First-principles data

formula; space group; case; method; result
CaZn2GaSi; I4mm; on the lattice of SrZn2GaSi; TM; theoretical band gap 0.00 eV
Bi2O2Se; I4/mmm; at 10 GPa; r2SCAN; min. optical phonon freq. at Γ (imag. as negative) 76.97 cm⁻¹